Calculated properties

compound, symmetry, system, method, result
Pd₂BaSb₂, I4/mmm, uniaxial strain ε = +3.6% along [100], HSEsol, density of states within about 0.2 eV of the Fermi level 0.361 states/eV per atom
Rh3NiCu2, P4mm, -, DFT (r2SCAN), density of states within about 0.2 eV of the Fermi level 1.187 states/eV per atom
VOCl (vanadium(III) oxide chloride), -, nanosheet, DFT (PBEsol), density of states within about 0.2 eV of the Fermi level 0.808 states/eV per atom; spin polarisation near the Fermi level 99.98 %; largest spin moment on one atom 1.797 μB
TiWSe₄, Cmmm, -, hybrid DFT (HSE06), density of states within about 0.2 eV of the Fermi level 0.539 states/eV per atom